Calculated properties

L10 PdCd (relaxed using the r2SCAN functional) was studied in LAK + Boltzmann transport with a constant mean free path (remark: the same calculation in r2SCAN missed its lab check; the mean Hall coefficient's sign depends on the scattering that is assumed), where its ordinary weak-field Hall coefficient at 295 K (negative if electron-like) (field along a) equals -0.531 ×10⁻¹⁰ m³/C, its ordinary weak-field Hall coefficient at 295 K (negative if electron-like) (field along c) equals 0.563 ×10⁻¹⁰ m³/C and its ordinary weak-field Hall coefficient at 295 K (negative if electron-like) (averaged over directions) equals -0.166 ×10⁻¹⁰ m³/C.
Within PBEsol + Boltzmann transport with a constant relaxation time, GeP3 (R-3m) (r2SCAN structure) (remark: the same calculation in r2SCAN missed its lab check on Hall coefficients for a constant mean free path) is found to have an ordinary weak-field Hall coefficient at 295 K (negative if electron-like) (field along a) of -5.14 ×10⁻¹⁰ m³/C, an ordinary weak-field Hall coefficient at 295 K (negative if electron-like) (field along c) of -4.49 ×10⁻¹⁰ m³/C and an ordinary weak-field Hall coefficient at 295 K (negative if electron-like) (averaged over directions) of -4.93 ×10⁻¹⁰ m³/C.
ZrIr (#63) (r²SCAN geometry, a < c < b setting) was studied in PBEsol + Boltzmann transport with a constant relaxation time (remark: the same calculation in r2SCAN missed its lab check on Hall coefficients for a constant mean free path; a component's sign depends on the scattering that is assumed; so anisotropic that a polycrystal's value can lie far from the mean), where its ordinary weak-field Hall coefficient at 295 K (negative if electron-like) (field along a) equals 12.3 ×10⁻¹⁰ m³/C, its ordinary weak-field Hall coefficient at 295 K (negative if electron-like) (field along b) equals -0.710 ×10⁻¹⁰ m³/C, its ordinary weak-field Hall coefficient at 295 K (negative if electron-like) (field along c) equals 2.95 ×10⁻¹⁰ m³/C and its ordinary weak-field Hall coefficient at 295 K (negative if electron-like) (averaged over directions) equals 4.86 ×10⁻¹⁰ m³/C.
Within HSE06 + Boltzmann transport with a constant relaxation time, LaNi4Si (#65) (after r2SCAN structural relaxation, unit cell with c < a < b) (remark: the same calculation in r2SCAN missed its lab check on Hall coefficients for a constant mean free path) is found to have an ordinary weak-field Hall coefficient at 295 K (negative if electron-like) (field along a) of 1.02 ×10⁻¹⁰ m³/C, an ordinary weak-field Hall coefficient at 295 K (negative if electron-like) (field along b) of 1.77 ×10⁻¹⁰ m³/C, an ordinary weak-field Hall coefficient at 295 K (negative if electron-like) (field along c) of -4.31 ×10⁻¹⁰ m³/C and an ordinary weak-field Hall coefficient at 295 K (negative if electron-like) (averaged over directions) of -0.509 ×10⁻¹⁰ m³/C.
Within LAK + Boltzmann transport with a constant relaxation time, silver subfluoride (Ag2F) (#164) (relaxed using the r2SCAN functional) (remark: the same calculation in r2SCAN missed its lab check on Hall coefficients for a constant mean free path; so anisotropic that a polycrystal's value can lie far from the mean) is found to have an ordinary weak-field Hall coefficient at 295 K (negative if electron-like) (field along a) of -5.71 ×10⁻¹⁰ m³/C, an ordinary weak-field Hall coefficient at 295 K (negative if electron-like) (field along c) of -2.83 ×10⁻¹⁰ m³/C and an ordinary weak-field Hall coefficient at 295 K (negative if electron-like) (averaged over directions) of -4.75 ×10⁻¹⁰ m³/C.
Within HSE06 + Boltzmann transport with a constant relaxation time, HfAg (#129) (relaxed using the r2SCAN functional) (remark: the same calculation in r2SCAN missed its lab check on Hall coefficients for a constant mean free path; a component's sign depends on the scattering that is assumed) is found to have an ordinary weak-field Hall coefficient at 295 K (negative if electron-like) (field along a) of -1.08 ×10⁻¹⁰ m³/C, an ordinary weak-field Hall coefficient at 295 K (negative if electron-like) (field along c) of 1.57 ×10⁻¹⁰ m³/C and an ordinary weak-field Hall coefficient at 295 K (negative if electron-like) (averaged over directions) of -0.197 ×10⁻¹⁰ m³/C.
MoSi2-type Ti2Pd (I4/mmm) (r2SCAN structure) was studied in r2SCAN + Boltzmann transport with a constant mean free path (remark: this method missed its lab check; the bands' parts of the mean Hall coefficient nearly cancel, so unequal scattering could change even its sign), where its ordinary weak-field Hall coefficient at 295 K (negative if electron-like) (field along a) equals 0.617 ×10⁻¹⁰ m³/C, its ordinary weak-field Hall coefficient at 295 K (negative if electron-like) (field along c) equals -0.287 ×10⁻¹⁰ m³/C and its ordinary weak-field Hall coefficient at 295 K (negative if electron-like) (averaged over directions) equals 0.316 ×10⁻¹⁰ m³/C.
Within r2SCAN + spin-orbit coupling + Boltzmann transport with a constant relaxation time, CsRh2As2 (I4/mmm) (r2SCAN structure) (remark: the same calculation in r2SCAN missed its lab check on Hall coefficients for a constant mean free path; so anisotropic that a polycrystal's value can lie far from the mean) is found to have an ordinary weak-field Hall coefficient at 295 K (negative if electron-like) (field along a) of -3.26 ×10⁻¹⁰ m³/C, an ordinary weak-field Hall coefficient at 295 K (negative if electron-like) (field along c) of -6.34 ×10⁻¹⁰ m³/C and an ordinary weak-field Hall coefficient at 295 K (negative if electron-like) (averaged over directions) of -4.29 ×10⁻¹⁰ m³/C.
HfCuSi (#62) (structure optimized with r2SCAN, axes chosen so that c > a > b) was studied in LAK + Boltzmann transport with a constant relaxation time (remark: the same calculation in r2SCAN missed its lab check on Hall coefficients for a constant mean free path), where its ordinary weak-field Hall coefficient at 295 K (negative if electron-like) (field along a) equals 3.98 ×10⁻¹⁰ m³/C, its ordinary weak-field Hall coefficient at 295 K (negative if electron-like) (field along b) equals 3.74 ×10⁻¹⁰ m³/C, its ordinary weak-field Hall coefficient at 295 K (negative if electron-like) (field along c) equals 2.87 ×10⁻¹⁰ m³/C and its ordinary weak-field Hall coefficient at 295 K (negative if electron-like) (averaged over directions) equals 3.53 ×10⁻¹⁰ m³/C.
Within PBEsol + Boltzmann transport with a constant relaxation time, theta-dinickel silicide (#194) (relaxed using the r2SCAN functional) (remark: the same calculation in r2SCAN missed its lab check on Hall coefficients for a constant mean free path; the lattice has imaginary phonons at 295 K in one or more functionals) is found to have an ordinary weak-field Hall coefficient at 295 K (negative if electron-like) (field along a) of 0.315 ×10⁻¹⁰ m³/C, an ordinary weak-field Hall coefficient at 295 K (negative if electron-like) (field along c) of 1.81 ×10⁻¹⁰ m³/C and an ordinary weak-field Hall coefficient at 295 K (negative if electron-like) (averaged over directions) of 0.813 ×10⁻¹⁰ m³/C.
Pt5InAs (#123) (relaxed using the r2SCAN functional) was studied in LAK + Boltzmann transport with a constant relaxation time (remark: the same calculation in r2SCAN missed its lab check on Hall coefficients for a constant mean free path; a component's sign depends on the scattering that is assumed), where its ordinary weak-field Hall coefficient at 295 K (negative if electron-like) (field along a) equals 12.8 ×10⁻¹⁰ m³/C, its ordinary weak-field Hall coefficient at 295 K (negative if electron-like) (field along c) equals 6.16 ×10⁻¹⁰ m³/C and its ordinary weak-field Hall coefficient at 295 K (negative if electron-like) (averaged over directions) equals 10.6 ×10⁻¹⁰ m³/C.
Within r2SCAN + Boltzmann transport with a constant relaxation time, LaCuPb (#194) (relaxed using the r2SCAN functional) (remark: this method missed its lab check on Hall coefficients for a constant mean free path; the mean Hall coefficient's sign depends on the scattering that is assumed; so anisotropic that a polycrystal's value can lie far from the mean) is found to have an ordinary weak-field Hall coefficient at 295 K (negative if electron-like) (field along a) of 37.2 ×10⁻¹⁰ m³/C, an ordinary weak-field Hall coefficient at 295 K (negative if electron-like) (field along c) of 32.8 ×10⁻¹⁰ m³/C and an ordinary weak-field Hall coefficient at 295 K (negative if electron-like) (averaged over directions) of 35.7 ×10⁻¹⁰ m³/C.